First-principles data

InGaZnO$_{4}$ in a low-density amorphous state at 5.53 g/cm³, O atom (bonded to 3 In; to 4 In without the defect; 3.21 Å from the defect) at an O vacancy (charge 0; the missing O was bonded to 2 In and 2 Zn; nearest metals In at 1.6 Å, In at 1.9 Å, Zn at 2.4 Å, Zn at 3.1 Å and Ga at 3.6 Å) | r²SCAN (remark: such values missed their lab check; a learned potential made the glass) | ¹⁷O quadrupole coupling C_Q (eQV_zz/h): 2.76 MHz | η$_{Q}$: 0.61
c-BP, As-on-P substitution (AsP), neutral | PBEsol (partly with r2SCAN force constants) + T-matrix (remark: not checked against measurements) | ν$_{res}$ for phonon scattering: 5.5 THz
polar orthorhombic (Pca21) HfO2 with Se on 6.25% of the anion sites, stress-free, Hf32O60Se4 cell | HSE06 on r2SCAN+rVV10 geometries (remark: not checked against measurements) | calculated VBM–CBM gap (counting any defect levels): 3.4 eV
bare NiAl(110) surface, tetrakis(dimethylamido)hafnium adsorbed, 0.92 nm² cell | transition-state theory on optB88-vdW//r2SCAN+rVV10 (remark: not checked against measurements; crowded by its periodic images) | Arrhenius parameter E$_{a}$ of molecular desorption at 250 °C: 2.23 eV | common logarithm of k$_{des}$ in s⁻¹ for the molecularly adsorbed species leaving intact at 150 °C: -3.1 | common logarithm of k$_{des}$ in s⁻¹ for the molecularly adsorbed species leaving intact at 250 °C: 2.0 | common logarithm of k$_{des}$ in s⁻¹ for the molecularly adsorbed species leaving intact at 350 °C: 5.4 | common logarithm of k$_{des}$ in s⁻¹ for the molecularly adsorbed species leaving intact at 450 °C: 7.9
an isolated pair of neutral Ba and Lu atoms, lowest electronic state found, relative to the separate atoms | scalar-relativistic MP2 (remark: not checked against measurements) | interaction energy at a separation of 2.2 Å: 3.299 eV | interaction energy at a separation of 2.4 Å: 1.578 eV | interaction energy at a separation of 2.6 Å: 1.172 eV
Mo(CH$_{3}$)I$_{3}$* + H* → MoI$_{3}$* + CH$_{4}$* on Mo(110) | RPBE//rev-vdW-DF2 (remark: this method puts whole depositions too far uphill; a bond is so stretched that an adsorbate may be little more than its pieces) | ΔE$_{rxn}$ (species adsorbed separately): -0.22 eV
removal of one chlorine atom from an isolated Sn(SiCl$_{3}$)Cl$_{3}$ molecule to leave Sn(SiCl$_{3}$)Cl$_{2}$ | r2SCAN-D4//ωB97X-D3(BJ) (remark: not checked against measurements) | bond strength (BDE, 0 K): 3.55 eV
elementary step SiCl$_{4}$* + * → SiCl$_{3}$* + Cl* on Ru(0001) | rev-vdW-DF2 (remark: this method missed its lab check) | activation energy from the adsorbed reactant: 0.30 eV | E$_{a}$,app (from the gas-phase reactant): -0.31 eV
gas-phase reaction Cu2I2 → 2 CuI | optB88-vdW//PBE0-D3(BJ) (remark: not checked against measurements) | enthalpy of dissociation at 298 K: 211.2 kJ mol⁻¹
Zn/Si co-doped rocksalt GaN with 16.7% Zn and 16.7% Si on the cation sites, stress-free, one quasi-random Ga32Zn8Si8N48 cell | HSE06 on r2SCAN+rVV10 geometries (remark: this method missed its lab check) | calculated VBM–CBM gap (counting any defect levels): 1.9 eV
fluorinated α-Al2O3(0001), with 15.3 F per nm², reaction Al(NMe2)2* + F* → Al vacancy + AlF(NMe2)2(g) at a top Al atom (originally bonded to 3 O and 3 F), 1.37 nm² cell | rev-vdW-DF2//r2SCAN+rVV10 (remark: not checked against measurements; a state may be metastable) | etch product desorption energy: 1.67 eV
α-quartz SiO$_{2}$, O vacancy defect (VO), net spin 0 μB at charge 0 and 1 μB at charge -1 | DD-r2SCAN (remark: the same atoms are lower as another defect; from an extrapolated curve; such barriers missed their lab check, and real ones can be far lower) | classical thermal barrier for electron capture from the 1D configuration-coordinate model, starting charge state 0: 0.14 eV | Marcus-theory energy barrier to electron capture, initial charge 0: 0.13 eV
unsupported 8-cation-layer HfO$_{2}$ ($\bar{1}$01) slab cleaved from the monoclinic P21/c phase, with 3 HF taken up on each face per 35 Å² cell | one-shot HSE06 on r2SCAN+rVV10 orbitals and geometries (remark: not checked against measurements) | surface energy (mean of both faces, relative to the crystal and free HF at 0 K): -0.9 J/m^2 | E$_{rel}$ w.r.t. monoclinic P21/c bulk and HF(g) at 0 K: -249.0 meV per cation | binding energy per adsorbed HF relative to the pristine film (negative for favorable binding): -1.727 eV
adsorbed PH$_{3}$ on Rh(111) | detailed balance with unit sticking on optB88-vdW//rev-vdW-DF2 (remark: the same calculation in rev-vdW-DF2 missed its lab check on binding energies) | log10 of the rate constant for desorption in s⁻¹ at 200 °C: -1.6 | log10 of the rate constant for desorption in s⁻¹ at 300 °C: 1.3 | log10 of the rate constant for desorption in s⁻¹ at 400 °C: 3.3
monoclinic Ga$_{2}$O$_{3}$, K-on-Ga substitution (KGa), on the 4i site with 6 O neighbours at a mean 2.00 Å, with the pure elements as reservoirs | HSE (remark: a lower state may be missing; not checked against measurements) | defect formation energy at mid-gap: 6.43 eV | most stable charge state with the Fermi level at midgap: -2 e | formation energy in the -1 charge state with the Fermi level at the valence band maximum: 9.04 eV | formation energy in the -2 charge state with the Fermi level at the valence band maximum: 10.65 eV
gas-phase dissociative ionization e⁻ + TaF5(thf) → TaF5 + THF⁺ + 2 e⁻, thf: tetrahydrofuran | B2GP-PLYP-D3(BJ)//ωB97X-D3(BJ) (remark: not checked against measurements) | 0 K thermochemical limit for the reaction: 10.72 eV
planar-constrained hexagonal h-Al$_{0.67}$Sc$_{0.33}$N with 16.7% of the cations replaced by Ga, stress-free, one quasi-random Al24Sc16Ga8N48 cell | r2SCAN+rVV10 | average effective coordination number of N: 4.5 | mean N bond length: 2.021 Å
the aqueous cleavage of the Si-Si bond of Si(SiH3)2(OH)-SiH3 (a cluster model of silicon) by HF2⁻, 1 further explicit water, etchant at 1 mol/L, associative path | DLPNO-CCSD(T)/CBS//B3LYP-D4 plus ωB97M-V/SMD solvation (remark: this method missed its lab check; in ωB97M-V/SMD it lies below a neighboring minimum, so is no barrier from that side; with so few waters the separated reactants lie too high, so the etchant seems too reactive) | ΔG(separated reactants → H-transfer TS3) at 25 °C: 65.4 kJ mol⁻¹
aqueous [RhCl2(H2O)4]⁺, octahedral, singlet | ωB97M-V/SMD//B3LYP-D4 with 12 explicit outer waters | net IAO charge on the outer-sphere waters: 0.55 e
one ruthenium atom on an unsupported 1H-WS$_{2}$ monolayer with two neighbouring columns of sulfur removed | r2SCAN+rVV10 (remark: not checked against measurements; assumes that the spin changes freely; leaving the opening costs more) | trans-sheet penetration energy barrier measured from the as-landed position: 1.93 eV
Cl substituting for one Al atom at a depth of 2.7 Å in Al-terminated γ-TiAl(110), indices of the four-atom cell, Cl relaxes off the site | rev-vdW-DF2 | h_Cl above the clean-surface top atomic plane: -2.71 Å | Cl displacement from the ideal lattice site: 0.81 Å | distance from the chlorine atom to its nearest titanium neighbor: 2.44 Å | distance from the chlorine atom to its nearest aluminum neighbor: 2.88 Å | q$_{Bader}$(Cl): -0.99 e | maximum relaxation distance of any host atom: 0.14 Å
an O vacancy near the interface of monoclinic HfO2(001) on amorphous SiO2, 5.9 Å into the monoclinic HfO2 from interface 1, total charge +2, reaction: H in the O vacancy + H on a nearby anion → the vacancy + H2 | HISS (remark: one path at one site in one model; the reactants have a lower arrangement; not checked against measurements) | E$_{TS}$ − E$_{IS}$: 1.05 eV | reaction energy, ΔE: 0.93 eV
bare TiSi$_{2}$ (C54) (001), reaction Ru(cymene)(chd) → Ru(chd)* + cymene* (Ru(cymene)(chd) = (1,3-cyclohexadiene)(p-cymene)ruthenium), 1.57 nm² cell | RPBE//r2SCAN+rVV10 (remark: r2SCAN+rVV10 missed its lab check on barriers; a higher saddle may lie on the way; a lower path may exist; its electronic state is in doubt; other bonds change too; the adsorbed molecule has a nearly broken bond; the saddle covers only part of the step; the saddle may be that of another motion; the slab has a lower form) | activation energy from the adsorbed state: 0.63 eV
amorphous In-Zn oxide (In:Zn = 1:3), Zn atom (neighbours O at 1.90, 1.94, 1.95 and 2.03 Å; nearest metal Zn at 2.92 Å; 4.0 Å from the defect) at an O vacancy holding two H (charge +1; as two H on metals; the missing O was bonded to 1 In and 3 Zn; nearest metals In at 1.9 Å, Zn at 2.1 Å, Zn at 2.2 Å, Zn at 2.4 Å and In at 3.3 Å) | HSE06 on r2SCAN geometries (remark: a learned potential made the glass; the structure isn't a minimum in HSE06; this form is never the stable one in HSE06) | s-like net spin within the atom's PAW radius: -0.003 electrons | p-orbital spin population in the atom's PAW sphere: 0.001 electrons | local d spin magnetization in the PAW sphere: 0.010 electrons
planar-constrained hexagonal h-GaN with 33.3% of the cations replaced by In, clamped to the wurtzite phase's (0001) plane at -3% biaxial strain, one quasi-random Ga32In16N48 cell | r²SCAN (remark: not checked against measurements) | total energy difference with respect to the wurtzite-phase film: 597.1 meV per formula unit
chd adsorbed on Ir(111) precovered with 11.6 F per nm², 1.03 nm² cell, chd: 1,3-cyclohexadiene | rev-vdW-DF2 (remark: this method missed its lab check on clean surfaces) | surface binding energy of the adsorbate, E$_{b}$ (negative if bound): -3.08 eV | adsorption energy relative to that on the clean surface (positive = destabilized): -0.55 eV
CdS in P6$_{3}$mc, extrinsic-type stacking fault on the (0001) plane, repeated every 51 Å | r²SCAN (remark: not checked against measurements) | calculated bandgap narrowing: 0.038 eV | valence-band offset relative to the perfect crystal (positive when the edge is higher): 0.013 eV | conduction band offset relative to the perfect crystal (positive upward): -0.025 eV
a-InGaZnO (In:Ga:Zn = 2:1:1), O atom (bonded to 2 In, 1 Ga and 1 Zn; 2.76 Å from the defect) at interstitial H (charge -1; as H on metal; nearest metals In at 1.8 Å, In at 2.3 Å, Zn at 2.4 Å, Zn at 3.0 Å and Zn at 3.1 Å) | r²SCAN (remark: such values missed their lab check; a learned potential made the glass; usually not the lowest form at this charge) | ¹⁷O quadrupole coupling C_Q (eQV_zz/h): -3.26 MHz | η$_{Q}$: 0.12
V-for-W substitution in 4% biaxially tensile-strained freestanding monolayer 2H-WS$_{2}$ | r2SCAN+rVV10 with spin–orbit coupling (remark: such values missed their lab check) | (0/-1) acceptor level above the valence band: 0.52 eV | (0/-1) acceptor level below the conduction band: 0.46 eV | defect level ε(0/-1) with respect to the vacuum level: -5.15 eV
(2×1)-reconstructed Ge(100) surface with each dimer capped by one OH and one H and all OH on the same side of the row, band of the Hf-N stretch of N bonded to two C and Hf (mixed with the rock of CH3 bonded to N; skeletal bend at N bonded to two C and Hf; the 2nd highest in wavenumber of 3 such; one mode per cell) at the reacting site after the step O-H* + Hf(NEtMe)4 → O-Hf(NEtMe)3* + HNEtMe, 1.3 nm² cell | r2SCAN+rVV10 (remark: the product may have lower forms) | average length of the stretching bonds: 2.048 Å | k$_{∥}$ (Cartesian, interatomic, along the bond): 16.9 eV/Å² | portion of the band attributable to the stated motion: 33 %
2-ML-thick Pd film grown pseudomorphically on W(110) | RPBE (remark: the added element's arrangement is assumed) | electron work function: 5.0 eV
interstitial H in a non-crystalline In-Ga-Zn mixed oxide (In:Ga:Zn = 5:1:3 by moles of metal), Fermi level at the conduction band minimum, against ½H2 | HSE06 (relaxed in HSE06) (remark: a learned potential made the glass; not checked against measurements; some of its traps are shallow in r2SCAN, and may ionise in a larger cell) | site-to-site variation (standard deviation) of ΔH$_{f}$ for the defect with charge -1: 0.31 eV